DFT results

Measurements on ScP (Fm-3m) find a band gap of 1.1 eV. Within rSCAN, rock-salt scandium phosphide is found to have a theoretical band gap of 0.00 eV.

orthorhombic Be2 Hg1 S1 Se2 (space group Cmc2₁, no. 36) was studied in HSE06, where its mean atomic volume equals 19.3 Å³ per atom.

Fe3Co (space group Cmmm) was studied in PBEsol, where its mL (most magnetic element) equals 0.048 μB.

tetragonal Mn2 Ni2 Pd1 Pt1 (space group P4/mmm, no. 123) was studied in vdW-DF-cx, where its DOS near EF (about ±0.2 eV) equals 1.024 states/eV per atom, its spin polarization P close to the Fermi level equals -15.49 % and its highest spin magnetic moment among all atomic sites equals 3.513 μB.

Within PBEsol+DMFT, Ba2CuFeO3S (space group P4/nmm) (-3.6% biaxial strain in the (100) plane, other dimensions held) is found to have a maximum PM-phase persistent d-shell moment of 4.642 μB and a largest equal-time local magnetic moment of any d shell of 4.675 μB.

Pt3Se4 (space group R-3m) (at 1 GPa) was studied in BLYP, where its DOS near EF (about ±0.2 eV) equals 0.342 states/eV per atom.

cubic cesium hydride (CsH) (space group Pm3̄m, no. 221) (+3% (111) biaxial strain) was studied in LDA (remark: without LO-TO splitting), where its highest phonon wavenumber at q = 0 (without LO–TO splitting) equals 466 cm⁻¹.

Within PET-OMat-S (machine-learned potential), Ni2Ge (space group Pnma) is found to have a mean atomic volume of 11.9 Å³ per atom.

Within PBEsol, orthorhombic Mg5 Zn1 (space group Amm2, no. 38) is found to have a formation enthalpy of 0.01 eV/atom.

tetragonal Ni1 Si2 Ta2 (space group P4/mbm, no. 127) was studied in r2SCAN, where its B0 equals 218 GPa.

Within HSE06+D3(BJ), orthorhombic Cl3 Co1 Cu1 (space group Cmc2₁, no. 36) is found to have a total magnetic moment per atom of 0.60 μB per atom.

Within PBEsol+U, rhombohedral Al1 Na1 S2 (space group R3̄m, no. 166) (remark: without LO-TO splitting) is found to have a highest phonon wavenumber at q = 0 (without LO–TO splitting) of 437 cm⁻¹.

Within LDA, tetragonal As3 Be4 Rb1 (space group P4/mmm, no. 123) (same cell size and shape as CsBe₄As₃) is found to have an elastic modulus C33 of 66.30 GPa, an elastic modulus C44 of 23.43 GPa, a Poisson's ratio (Voigt–Reuss–Hill average) of 0.212, a polycrystalline P-wave velocity of 4.564 km s⁻¹, an aggregate shear-wave velocity VS of 2.760 km s⁻¹ and a Debye temperature (elastic) of 348.3 K.

Within PBEsol, orthorhombic Ni1 Pb2 Sr1 (space group Cmcm, no. 63) (at a pressure of 1.5 GPa) is found to have a DOS near EF (about ±0.2 eV) of 0.587 states/eV per atom.

tetragonal Hf1 Te1 (space group P4/nmm, no. 129) (+1.2% (001) biaxial strain) was studied in HISS, where its theoretical band gap equals 0.00 eV.

monoclinic Mo1 Pt1 Se3 Te1 (space group Pm, no. 6) was studied in r2SCAN, where its DOS near EF (about ±0.2 eV) equals 0.506 states/eV per atom.

Within HSE06, hexagonal Bi1 Cu1 In1 Ni3 (space group P6̄m2, no. 187) is found to have a DOS near EF (about ±0.2 eV) of 0.312 states/eV per atom.

orthorhombic tantalum disulfide (TaS₂) (space group Fmm2, no. 42) (relaxed from Cmm2) was studied in HSEsol, where its theoretical band gap equals 0.00 eV.

Within HSE06, HgAlSbSe (space group R3m) is found to have an electron effective mass m* of 0.07 m0.

Within MACE-MPA-0 (machine-learned potential), FeCd2Al3Ga3 (space group P-62m) is found to have a lowest zone-centre optic mode frequency (negative when imaginary) of 52.82 cm⁻¹.

Within HSE06, monoclinic As1 Ca1 P1 Rb2 Sr1 (space group Pm, no. 6) (under uniaxial strain of +3% in the [100] direction) is found to have a theoretical direct gap Eg,dir of 1.902 eV, an orientationally averaged effective hole mass (harmonic average) of 1.202 m0, a total energy per atom referenced to zero strain of 2.636 meV atom⁻¹ and an axial stress under uniaxial loading (tensile positive) of 0.774 GPa.

trigonal Al1 As1 S1 Si1 (space group P3m1, no. 156) (-0.5% (0001) biaxial strain) was studied in HSE06+D3, where its strong-absorption onset (α = 10 μm⁻¹) equals 3.228 eV, its optical reflectance for 589 nm light equals 22.70 %, its n at 589 nm equals 2.820, its Im(ñ) at 589 nm equals 0.000, its n at 193 nm equals 2.283 and its Im(ñ) at 193 nm equals 2.012.

tetragonal ordered Ba₀.₅Ca₀.₅Te (space group P4/mmm, no. 123) was studied in r2SCAN, where its density equals 4.617 g/cc, its average nearest-neighbour interatomic distance equals 3.386 Å, its a-axis length equals 4.793 Å, its cell parameter along the c axis equals 6.773 Å and its mean distance between the calcium site and the 6 closest atoms equals 3.388 Å.

Within HSEsol+SOC, cubic C1 Ga1 Ti3 (space group Pm3̄m, no. 221) (+3% (001) biaxial strain) is found to have a DOS near EF (about ±0.2 eV) of 0.484 states/eV per atom, a total energy per atom referenced to zero strain of 30.74 meV atom⁻¹ and an average in-plane normal stress (+ tensile, − compressive) of 11.12 GPa.